{"formula": "V2TaZrSe6", "sg": "P1, triclinic", "xc": "r2SCAN+rVV10", "formation energy per atom [eV per atom]": -1.15}
{"formula": "SrNiP2O7", "sg": "P21/c", "xc": "r2SCAN+U", "shear modulus μ [GPa]": 43, "Young's modulus [GPa]": 108}
{"formula": "Si2O3I2", "sg": "P321", "xc": "derived from diffusion Monte Carlo on cohesion (with LDA's fixed nodes) and from the RPA on formation and cohesion (on r2SCAN's orbitals)", "RPA underestimation of the cohesive energy [eV per atom]": 0.30}
{"formula": "ZnBa2As2", "sg": "Ibam, orthorhombic", "xc": "r²SCAN", "shear modulus μ [GPa]": 22, "Young's modulus [GPa]": 55}
{"formula": "Al2GaLiAs2Se2", "sg": "Pmc2_1, orthorhombic", "xc": "r²SCAN", "density [g/cc]": 3.95, "E_hull (compound itself excluded from the hull) [meV atom⁻¹]": 12, "cohesive energy [eV per atom]": 3.69}
{"formula": "Be2CON2", "sg": "Pmn2_1, orthorhombic", "xc": "r2SCAN+rVV10", "volume [Å³/atom]": 7.2}
{"formula": "Y9Sb7O24", "sg": "Cmm2", "xc": "HSE", "calculated fundamental gap including spin–orbit effects [eV]": 3.54}
{"formula": "Ru3MnSi4", "sg": "R3, rhombohedral", "xc": "GGA-PBEsol", "density [g/cc]": 7.83, "E_hull (compound itself excluded from the hull) [meV atom⁻¹]": 29, "DOS at the Fermi level [per eV per atom]": 0.60}
{"formula": "Ti2BiO5", "sg": "P4/mmm, tetragonal", "xc": "r2SCAN+U+rVV10", "magnetic moment per atom [Bohr magnetons per atom]": 0.00}
{"formula": "RuInSrO5", "sg": "Pbam, orthorhombic", "xc": "r²SCAN", "formation energy per atom [eV per atom]": -1.88}
{"formula": "InPtRhSb", "sg": "Pmma, orthorhombic", "xc": "r2SCAN+rVV10", "volume [Å³/atom]": 19.5}
{"formula": "CoPdZrO6", "sg": "Pca21", "xc": "r2SCAN+U", "density [g/cc]": 6.43, "E_hull (compound itself excluded from the hull) [meV atom⁻¹]": 89, "DOS at the Fermi level [per eV per atom]": 0.04}